Simulation summary

Ni3GeSi2 [Pmm2, no. 25], under biaxial strain of +2% in the (001) plane by MACE-MPA-0 (machine-learned potential) => energy relative to the unstrained cell 7.715 meV/atom, mean in-plane stress, positive in tension 4.964 GPa